Calculated properties

According to r2SCAN meta-GGA, Tl3Bi2Mn2Cl13 (P1) has a volume of 31 Å3/atom.
According to r2SCAN meta-GGA, CaCO3 (Ama2) has a net spin moment of 0.0 μB per atom.